Computed values

crystal  space group  case  functional  result
TaVN2  P-6  at 6 GPa  GGA-PBE  lattice constant a 5.049 Å; lattice constant c 5.606 Å; density 10.46 g/cm³; mean distance to the nearest neighbour 2.007 Å; shortest distance from V to its first shell of neighbours 1.920 Å; longest distance from V to its first shell of neighbours 2.073 Å
CoNi2Al6  P-3m1  keeping the CoNi2Si6 lattice  GGA-PBE  calculated band gap 0.00 eV